Computed values

r2SCAN predicts that Pd$_7$Rh in #225 has a formation energy of 0.04 eV/atom.
r2SCAN gives CuRh$_2$Ca$_3$ in #123 a permittivity at 633 nm (ε1) of -11 and a permittivity at 633 nm (ε2) of 12.
r2SCAN gives Pd$_3$Ca in #166 an electrons per atom (filled shells, Pd 4d) of 9.4 and a band centre from the Fermi level (filled shells, Pd 4d) of -2.59 eV.
r2SCAN predicts that SnScAgSeS$_2$ in #63 has an energy above hull of 88 meV/atom, a cohesive energy of 4.12 eV/atom, a density of 4.93 g/cm³ and a formation energy with spin-orbit coupling of -1.019 eV/atom.